First-principles data

## α-GaN, lithium–fluorine defect pair (Li(Ga)–F(N)), charge +1, spin 1/2, about Cs symmetry, nucleus: Ga with 4 N at 1.92 to 1.96 Å, 1.95 Å from the atom with the most spin, mean of 2 alike
r²SCAN on HSE06 geometries results
remark: the isotropic part lacks core polarization; in a test radical the isotropic part was over 25% off the all-electron value
⁶⁹Ga isotropic hyperfine coupling: -90.5 MHz
⁶⁹Ga anisotropic hyperfine parameter b (A∥ = a + 2b): 1.32 MHz